Calculated properties

We ran PET-OMAD-S+D3(BJ) (machine-learned potential) on rhombohedral WS2 (-4.5% equibiaxial strain in (0001), other strain components zero) and found that its elastic strain energy is 78.51 meV/atom and its mean biaxial stress (tension positive) is -18.55 GPa.
When ordered Sn0.5Si0.5Se2 [C2, #5] (under biaxial strain of +0.5% in the (001) plane) is calculated with MACE-MPA-0 (machine-learned potential), the elastic strain energy is 0.175 meV/atom and the mean biaxial stress (tension positive) is 0.168 GPa.
We ran DFT-PBEsol on ordered Ge0.5Si0.5O2 [I-4, #82] (under biaxial strain of -1% in the (001) plane) and found that its elastic strain energy is 0.523 meV/atom and its mean biaxial stress (tension positive) is -0.368 GPa.
When Ce2CdHgO6 [R32] (+3.6% biaxial strain in the (11-20) plane, other dimensions held) is calculated with DFT-PBEsol, the elastic strain energy is 30.05 meV/atom and the mean biaxial stress (tension positive) is 8.611 GPa.